Computed values

crystal & symmetry & functional & remark & E$_f$ [eV/atom] \\
\hline
TaMo$_2$Si$_6$ & C222 & optB88-vdW & doubtful: it includes the strain energy of another functional's geometry & -0.3 \\
TiGeO$_4$ & P6$_3$mc & LDA & doubtful: it includes the strain energy of another functional's geometry & -2.5 \\